According to DFT-r2SCAN, Hf6ZnC4 in Cmcm has a ⟨q$_{Bader}$⟩(Hf) of 1.73 e, a ⟨q$_{Bader}$⟩(Zn) of -1.69 e and a ⟨q$_{Bader}$⟩(C) of -2.18 e.
At the DFT-r2SCAN level, olivine-type Mg$_{2}$GeS$_{4}$ shows a ⟨q$_{Bader}$⟩(Mg) of 1.71 e, a ⟨q$_{Bader}$⟩(Ge) of 1.45 e and a ⟨q$_{Bader}$⟩(S) of -1.22 e.
According to DFT-r2SCAN, Zr$_{2}$CuZn$_{6}$ in P-3m1 has a ⟨q$_{Bader}$⟩(Zr) of 1.38 e, a ⟨q$_{Bader}$⟩(Cu) of -0.43 e and a ⟨q$_{Bader}$⟩(Zn) of -0.39 e.
According to DFT-r2SCAN, CaZrZn$_{2}$ in P4/mmm has a ⟨q$_{Bader}$⟩(Ca) of 1.29 e, a ⟨q$_{Bader}$⟩(Zr) of 1.16 e and a ⟨q$_{Bader}$⟩(Zn) of -1.23 e.
According to DFT-r2SCAN, ErNbO4 in C2/c has a ⟨q$_{Bader}$⟩(Er) of 2.27 e, a ⟨q$_{Bader}$⟩(Nb) of 2.81 e and a ⟨q$_{Bader}$⟩(O) of -1.27 e.
According to DFT-r2SCAN, Cu$_{3}$Au$_{3}$Zn in P6$_{3}$/m has a ⟨q$_{Bader}$⟩(Cu) of 0.22 e, a ⟨q$_{Bader}$⟩(Au) of -0.43 e and a ⟨q$_{Bader}$⟩(Zn) of 0.65 e.
At the DFT-r2SCAN level, Ca$_{2}$NiPd$_{2}$ in Immm shows a ⟨q$_{Bader}$⟩(Ca) of 1.35 e, a ⟨q$_{Bader}$⟩(Ni) of -0.47 e and a ⟨q$_{Bader}$⟩(Pd) of -1.11 e.
At the r2SCAN+rVV10 level, C$_{28}$H$_{34}$CuN$_{4}$O$_{6}$ in P-1 shows a ⟨q$_{Bader}$⟩(N) of -0.84 e, a ⟨q$_{Bader}$⟩(H) of 0.10 e, a ⟨q$_{Bader}$⟩(Cu) of 1.18 e, a ⟨q$_{Bader}$⟩(C) of 0.21 e and a ⟨q$_{Bader}$⟩(O) of -1.23 e.